Simulation summary

compound & space group & system & method & remark & result \\
\hline
Co6TiSiGe5 & P6mm, hexagonal & - & GGA-PBE & - & electronic density of states near the Fermi level (within about 0.4 eV) 0.732 states/eV per atom; maximum atom-resolved spin moment 0.000 μ_B; spin polarization P close to the Fermi level -1.09 % \\
Ta2VC3 & C2/c, monoclinic & [100]–[010] shear strain: +2.25% & DFT-LDA & - & electronic density of states near the Fermi level (within about 0.4 eV) 0.443 states/eV per atom \\
ordered HfS0.25Se1.5Te0.25 & P3m1, trigonal & +3% axial strain along [1-100] at fixed cross-section & PBE+D3(BJ) & doubtful & electronic density of states near the Fermi level (within about 0.4 eV) 0.123 states/eV per atom \\
Ti7TaSiC3 & Cm, monoclinic & [001]–[010] shear strain: +4.5% & GGA-PBE & - & electronic density of states near the Fermi level (within about 0.4 eV) 0.713 states/eV per atom; ΔE vs. the undeformed cell 1.481 meV/atom; shearing stress (τ) 0.663 GPa \\
TiTaO4 & Pmn21 & -1% biaxial strain in the (100) plane & LAK & - & electronic density of states near the Fermi level (within about 0.4 eV) 0.368 states/eV per atom; spin polarization P close to the Fermi level 47.90 %; maximum atom-resolved spin moment 0.488 μ_B \\
NbWAl10 & P312, trigonal & -1.5% isotropic strain within the (0001) plane & WC & doubtful & electronic density of states near the Fermi level (within about 0.4 eV) 0.303 states/eV per atom \\
Nb2MoRu9 & P4/mmm, tetragonal & -4.5% biaxial strain in (110), no Poisson relaxation & GGA-PBE & - & electronic density of states near the Fermi level (within about 0.4 eV) 0.940 states/eV per atom; ΔE vs. the undeformed cell 142.9 meV/atom; average in-plane stress (tensile positive) -38.72 GPa \\
ordered Hf1.5Ti0.5N & Cc, monoclinic & - & DFT-LDA & - & electronic density of states near the Fermi level (within about 0.4 eV) 0.486 states/eV per atom \\